Calculated properties

NiSi [Pnma, No. 62], 0.2 at.% Si-rich by PBEsol + dilute-defect thermodynamics (remark: the same calculation in r2SCAN missed its lab check on diffusion in compounds; a lower path may exist) => E_a^eff (V_Ni, a axis, 300 °C), formation + migration 2.61 eV, Q_eff ∥ a (300 °C, Ni antisite-vacancy pair, formation + migration) 8.62 eV, Q_eff ∥ a (300 °C, Si antisite-vacancy pair, formation + migration) 2.15 eV
one In atom on freestanding single-layer h-BN with an isolated N monovacancy, where the adatom comes to rest from above, 2D periodic sheet model with 71 atoms by r2SCAN+rVV10 => highest occupied molecular orbital (HOMO) energy with respect to the vacuum on the atom's side of the sheet -4.10 eV, absolute LUMO level on the vacuum scale, atom side -2.63 eV
Cl_O defect in a-In-Ga-Zn-O with a cation ratio of In:Ga:Zn = 3:2:1, O site originally coordinated by Ga (1.84 Å) and two In (2.08, 2.11 Å), E_F at the CBM, referenced to ½Cl2 and ½O2 by r2SCAN meta-GGA (remark: a learned potential made the glass; not checked against measurements; one site in one model; the ion has left its site, so it's more like an interstitial near a neutral vacancy; in a larger cell the conduction band may take its electrons) => energy of formation for charge state -1 4.16 eV
SiO2(101) (α-cristobalite) terminated by 2.4 OH and 2.4 trimethylsilyloxy groups per nm², band of the O-H stretch of weakly hydrogen-bonded OH bonded to Si (one mode per cell), lateral cell size 1.6 nm² by r2SCAN+rVV10 (remark: not checked against measurements; one of several forms of this termination) => infrared intensity I_⊥ (per cell, field perpendicular to the surface plane) 19 km/mol